clean RuAl(110), O atom (in C2CoNO3; bonded to N) of reacted Co(CO)3(NO) (split into C2CoNO3 (on Al and Ru) and CO (on Ru)), surface concentration Γ = 1.00 nm⁻² by RPBE ΔSCF on r2SCAN+rVV10 geometries (remark: not checked against measurements; other products may be lower) -> O 1s BE shift (after adding the work function of the surface without adsorbates, reference: O attached to N in Co(CO)$_3$(NO) vapor) -4.47 eV
amorphous oxide with a metal composition of In:Ga:Zn = 5:1:3, O atom (neighbours Zn at 1.99 Å (which has 4 O), In at 2.13 Å (6 O), In at 2.21 Å (5 O), In at 2.31 Å (6 O)), defect-free, melt-quenched sample 2 by LAK ΔSCF on r2SCAN geometries (remark: not checked against measurements; a learned potential made the glass) -> XPS chemical shift ΔE$_b$ of the O 1s level relative to its mean in the defect-free film -0.28 eV
dried amorphous SiO2, with strained, exposed Si and 1.4 free OH per nm², O atom (in C5H13AlO; bonded to C and Al, and to Si of the surface) of reacted AlMe2(OiPr) (inserted into a surface Si-O bond), coverage 0.69 per nm² by HSE06 ΔSCF on r2SCAN+rVV10 geometries (remark: not checked against measurements; one small patch, and a learned potential made the glass; the surface is metastable, as it has a lower form; other products may be lower) -> O 1s core-electron binding energy shift (ΔCEBE) from O bonded to both C and Al in an isolated (CH3)2AlOCH(CH3)2 molecule 2.47 eV
IGZO in P2/m, O self-interstitial next to a Si atom occupying a Ga lattice site (O$_{\mathrm{i}}$–Si$_{\mathrm{Ga}}$), Ga and Zn ordered in rows, charge -1, on the O site with 2 Ga at 1.89 to 1.90 Å and 2 Zn at 1.99 to 2.34 Å, atom: O with 1 Si at 1.70 Å, 1 Ga at 1.84 Å and 1 Zn at 2.03 Å, part of the defect by HSE06 ΔSCF on r2SCAN geometries (remark: such values missed their lab check) -> O 1s XPS chemical shift vs. the mean of all oxygen sites in the defect-free crystal -1.15 eV
amorphous oxide with a metal composition of In:Ga:Zn = 4:2:3, O atom (neighbours Ga at 1.79 Å (which has 4 O), Zn at 2.03 Å (4 O), In at 2.06 Å (5 O); 2.32 Å from the defect) at an O vacancy (charge +2; the missing O was bonded to 2 In, 1 Ga and 1 Zn; nearest metals Ga at 2.1 Å, In at 2.4 Å, In at 2.5 Å, Zn at 2.7 Å and In at 3.0 Å) by HSE06 ΔSCF on r2SCAN geometries (remark: not checked against measurements; a learned potential made the glass; without the cell's charged background, about 0.2 eV higher per unit of positive charge) -> XPS chemical shift ΔE$_b$ of the O 1s level relative to its mean in the defect-free film 0.39 eV
HfO$_2$/SiO$_2$/(001) Si heterostructure, O atom (bonded to 1 Si at 1.56 Å and 1 Hf at 2.01 Å with an angle of 126°; 0.1 Å into the amorphous HfO2 from the SiO2/HfO2 interface nearest the channel's upper face) in a stack by r2SCAN ΔSCF on HSE06 geometries (remark: atoms' shifts narrowly missed their lab check; one small model of the interface; includes this model's interface dipole) -> O 1s BE shift (vs. mean line inside the a-SiO$_2$ on top of the channel) -1.61 eV
O-precovered Ru(0001) (0.25 ML, hcp sites, 2×2), O atom (bonded to H and S; donating an H bond to O) of intact adsorbed MeSO3H, surface concentration Γ = 0.99 nm⁻² by PBEsol ΔSCF on r2SCAN+rVV10 geometries (remark: not checked against measurements; at best metastable, as a reacted form is lower) -> core-level O 1s binding-energy shift (relative to O bonded to H and S in gaseous MeSO3H, after adding the adsorbate-free surface's work function) -1.97 eV
monoclinic ZrO2(010) between TiN(001) electrodes with 5.5 more O per nm², O atom (bonded to 2 Ti at 1.99 to 2.14 Å and 2 Zr at 2.17 to 2.23 Å; 1.8 Å into the monoclinic ZrO2(010) from the electrode's outer plane) in a stack by r2SCAN ΔSCF (remark: atoms' shifts narrowly missed their lab check; one small model of the interface; the shift's zero is unsure by a few tenths of an eV) -> ΔBE(O 1s) vs. the mean in monoclinic ZrO$_2$(010) at 3–5.5 Å from the metal -0.31 eV
rutile TiO2 in P42/mnm, F on O's site, charge +1, atom: O with 3 Ti at 1.82 to 2.02 Å, 3.9 Å from the defect by HSE06 ΔSCF on r2SCAN geometries (remark: such values missed their lab check) -> ΔE$_B$(O 1s) relative to the perfect crystal 0.33 eV
bixbyite indium(III) oxide, As atom occupying an In lattice site (AsIn), charge +2, on the In site with 6 O at 2.18 Å, atom: O with 1 As at 1.88 Å and 3 In at 2.25 to 2.35 Å, 1.9 Å from the defect by r2SCAN ΔSCF (remark: such values missed their lab check) -> ΔE$_B$(O 1s) relative to the perfect crystal 1.25 eV, O 1s BE shift due to initial-state effects, relative to the perfect lattice 1.27 eV, screening contribution to the O 1s binding-energy shift with respect to the pristine crystal -0.02 eV
amorphous oxide with a metal composition of In:Ga:Zn = 2:1:1, O atom (of a hydroxyl; neighbours In at 2.17 Å (which has 6 O), In at 2.25 Å (6 O), In at 2.29 Å (6 O); H at 0.967 Å; 0.97 Å from the defect) at interstitial H (charge +1; as a hydroxyl; nearest metals In at 2.7 Å, In at 2.7 Å, In at 2.8 Å, In at 3.2 Å and Ga at 3.4 Å) by HSE06 ΔSCF on r2SCAN geometries (remark: a learned potential made the glass; without the cell's charged background, about 0.2 eV higher per unit of positive charge) -> XPS chemical shift ΔE$_b$ of the O 1s level relative to its mean in the defect-free film 2.23 eV
amorphous Al2O3 on bixbyite In2O3(001), O atom (bonded to 2 Al at 1.80 to 1.93 Å and 1 In at 2.20 Å; 0.2 Å into the amorphous Al2O3 from the interface) in a stack by PBEsol ΔSCF on HSE06 geometries (remark: atoms' shifts narrowly missed their lab check; one small model of the interface; includes this model's interface dipole) -> core-level O 1s binding-energy shift (relative to the mean line inside the bixbyite In2O3) 0.15 eV, initial-state part of the O 1s shift (relative to the mean line inside the bixbyite In2O3) -0.57 eV, final-state (screening) part of the O 1s shift (relative to the mean line inside the bixbyite In2O3) 0.72 eV
amorphous Al2O3 on amorphous InGa3Zn2O8, O atom (bonded to 4 Al at 1.80 to 2.07 Å; 4.6 Å into the amorphous Al2O3 from the interface) in a stack by HSE06 ΔSCF (remark: atoms' shifts narrowly missed their lab check; one small model of the interface; includes this model's interface dipole) -> oxygen 1s binding energy minus its average over the interior of the amorphous InGa$_3$Zn$_2$O$_8$ layer 0.58 eV
Ga-Zn-O in the amorphous phase (Ga:Zn at. ratio 1:2), O atom (neighbours Ga at 1.87 Å (which has 4 O), Ga at 1.91 Å (4 O), Zn at 2.00 Å (4 O), Zn at 2.38 Å (5 O)), defect-free, melt-quenched sample 2 by r2SCAN ΔSCF (remark: not checked against measurements; a learned potential made the glass) -> XPS chemical shift ΔE$_b$ of the O 1s level relative to its mean in the defect-free film 0.32 eV
baddeleyite (zirconium dioxide), Sb atom occupying a Zr lattice site (SbZr), charge +1, atom: O with 1 Sb at 2.03 Å and 3 Zr at 2.26 to 2.45 Å, 2.0 Å from the defect by HSE06 ΔSCF on r2SCAN geometries (remark: such values missed their lab check) -> O 1s core-level shift relative to the same site in the perfect crystal 0.64 eV, O 1s XPS chemical shift vs. the mean of all oxygen sites in the defect-free crystal 0.89 eV
amorphous oxide with a metal composition of In:Ga:Zn = 2:1:2, O atom (neighbours In at 2.08 Å (which has 5 O), Ga at 2.11 Å (5 O), In at 2.18 Å (5 O), In at 2.25 Å (6 O)), defect-free, melt-quenched sample 3 by r2SCAN ΔSCF (remark: not checked against measurements; a learned potential made the glass) -> XPS chemical shift ΔE$_b$ of the O 1s level relative to its mean in the defect-free film -0.17 eV